Calculated properties

Calculations on Hf3Pd2ZnAl3 (P-62m) with r2SCAN yield a total DOS at the Fermi energy calculated with SOC of 0.44 per eV per atom. With r2SCAN, we obtain for intermetallic Ag<sub>2</sub>GaAl<sub>6</sub> (Immm) a compression modulus of 87 GPa.